At the HISS level, O vacancy near the amorphous Al2O3/amorphous InGaZnO4 interface (depth in a-Al2O3 = 1.2 Å, relative to interface 1) (remark: one site in one model; one charge is only metastable; the defect moves or rebonds away from this site; includes a wider rearrangement of the stack; a lower structure may be missing; the same calculation in HSE06 missed its lab check) shows a Fermi level above the amorphous InGaZnO4 VBM at which charge states +2 and +1 have equal formation energy of 5.31 eV and a Fermi level above the amorphous InGaZnO4 VBM at which charge states +2 and 0 have equal formation energy of 4.13 eV.

At the r²SCAN level, interstitial H paired with As substituting for Si in NiSi (Pnma) (MnP-structured host, 96-site supercell, separation 5.14 Å, disjoint first-neighbour shells, local environment of H: 3 Ni, 2 Si) (remark: not checked against measurements) shows a pair binding energy (positive when binding is favorable) of -0.012 eV.

According to r2SCAN+rVV10 on rescaled rev-vdW-DF2 geometries, outward hopping of B atoms at the RhAl(110) surface with Al/Rh termination (B coverage 1.3 nm⁻², lowest-energy subsurface site (depth ≤ 2.15 Å) → lowest-energy adsorption site) (remark: not checked against measurements; run without spin, though it may be magnetic) has an overall energy barrier without zero-point correction of 0.08 eV.

According to r2SCAN with half a core hole, a random O atom in amorphous InGaZnO4 of low density (5.53 g/cm³) (defect-free) (remark: such values missed their lab check; a learned potential made the glass) has an O K-edge XANES onset at 0.25 Mb (mean of the 4 sites with 1 Ga and 3 Zn nearest neighbours, broadened by 1 eV, energy scale aligned to the measured ZnO peak) of 532.21 eV, a mean O K-edge NEXAFS onset of the 5 sites having 2 In, 1 Ga and 1 Zn as bonded neighbours (threshold of 0.25 Mb, spectra broadened by 1 eV and calibrated to the experimental peak of ZnO) of 532.00 eV, an O K-edge XANES onset at 0.25 Mb (mean of the 5 sites with 2 In and 2 Zn nearest neighbours, broadened by 1 eV, energy scale aligned to the measured ZnO peak) of 531.55 eV, an O K-edge onset for O bonded to 4 In (σ = 0.25 Mb, 1 eV broadening, calibrated to expt. ZnO peak, avg. of 4 sites) of 531.59 eV and an O K-edge XANES onset at 0.25 Mb (mean of the 6 sites with 1 In and 2 Ga nearest neighbours, broadened by 1 eV, energy scale aligned to the measured ZnO peak) of 532.51 eV.

At the ωB97M-V/SMD//B3LYP-D4 level, the aqueous cleavage of the Si-Si bond of SiH(NH2)2-SiH3 (a cluster model of silicon-rich nitride) by water (3 additional explicit water molecules, pure water, associative mechanism) (remark: this method missed its lab check) shows an electronic complexation energy (reactant complex minus separated reactants) of -28.6 kJ/mol, a relative electronic energy of TS1 (Si–O formation and 2 H transfers, separated reactants taken as zero) of 33.6 kJ/mol, an E_el(INT1, adduct) − E_el(separated reactants) of -63.8 kJ/mol, an electronic energy ΔE of the second TS (transfer of H) measured from the separated reactants of -27.4 kJ/mol, a ΔE_elec of INT2 (adduct) vs. separated reactants of -54.1 kJ/mol and an E_elec of the Si–O bond-forming transition state TS3 relative to the sum of the isolated reactant energies of -24.2 kJ/mol.

According to r2SCAN on r2SCAN+rVV10 geometries, intact adsorbed Hf(OMe)4 on α-cristobalite SiO2(101) with 2.4 OSiMe3 and 2.4 OH per nm² (coverage 0.61 per nm²) (remark: one of several forms of this termination) has a ΔVL on adsorption with respect to the adsorbate-free substrate of -0.20 eV.

At the HSE06-D3(BJ)//r2SCAN+rVV10 level, the reaction Ni(Me2amd)* + F* + H(Me2amd)(g) → Ni(Me2amd)2* + HF(g) (Me2amd = N,N'-dimethylacetamidinate) at a top Ni atom (originally bonded to 5 F) on NiF2 (110) surface (simulation cell with a 1.20 nm² cross-section parallel to the surface) (remark: not checked against measurements; crowded by its periodic images) shows a reaction energy of the ligand uptake step of 1.27 eV.

According to optB88-vdW on rev-vdW-DF2 geometries, an ordered monolayer of the carboxylic acid C13H23F3O2 (R-COOH → RCOO* + ½ H2, R = 12,12,12-trifluorododecyl) on clean Ni(111) (coverage 4.81 molecules nm⁻², 1 per surface cell) (remark: not checked against measurements) has a reaction energy per molecule relative to the uncoated surface and gas-phase molecules (negative = favorable) of -2.33 eV.